[HSE06-D3(BJ)//r²SCAN+rVV10 with a ωB97M-V cluster correction] α-cristobalite SiO2(101) with 4.9 single silanols per nm², reaction O-WCl4* + ZnEt2 → O-WEtCl3* + ZnEtCl (ligand swap with a co-reactant; following O-H* + WCl5 → O-WCl4* + HCl; the grafted W is bonded to one O and one OH of the surface), 1.63 nm² cell (remark: not checked against measurements): adsorption energy before reaction, E(adsorbed) − E(separated) = -0.81 eV, reaction energy from separated reactants to separated products = -0.81 eV, reaction energy excluding product desorption (separated reactants to adsorbed products) = -1.66 eV, E_des of the gaseous product = 0.84 eV